DFT results

## Ta<sub>5</sub>B<sub>6</sub> in Cmmm
PBEsol results
density of states within about 0.4 eV of the Fermi level: 0.254 states/eV per atom

## La<sub>2</sub>Ni<sub>4</sub>RhB<sub>4</sub> in Fmmm
r2SCAN results
density of states within about 0.4 eV of the Fermi level: 0.551 states/eV per atom

## Ca<sub>2</sub>Ag<sub>8</sub>BiSb in P-4m2, applied [100]–[001] shear of +2.25%
HSE06 results
density of states within about 0.4 eV of the Fermi level: 0.312 states/eV per atom
energy relative to the unstrained cell: 0.991 meV/atom
shear stress: 0.640 GPa

## Ag<sub>12</sub>CuAu in Cmmm, under uniaxial strain of +1% in the [100] direction
r2SCAN results
density of states within about 0.4 eV of the Fermi level: 0.252 states/eV per atom